DFT results

We ran PBEsol on Pd2Pt3 (#164) and found that its calculated energy band gap is 0.0 eV. When Al3CuSc2 (#166) is calculated with HSE03+SOC, the calculated energy band gap is 0.0 eV. We ran HSE06 on AlAgSiTeSe3 (#1) and found that its calculated energy band gap is 2.7 eV. We ran HSE06 on ordered In0.2Ga0.4Al0.4As (#119) (+3% uniaxial strain along [110]) and found that its calculated energy band gap is 1.3 eV. When PNO (Cc) (+3% biaxial strain in the (001) plane) is calculated with HSE06, the calculated energy band gap is 6.6 eV. When TiTa5N6 (#44) is calculated with LAK, the calculated energy band gap is 0.0 eV. We ran r²SCAN on BeCu2SiS4 (I-42m) and found that its calculated energy band gap is 1.9 eV. When ordered In0.75Al0.25As (#156) (+1.5% biaxial strain in the (0001) plane, other dimensions held) is calculated with HSE06, the calculated energy band gap is 0.7 eV.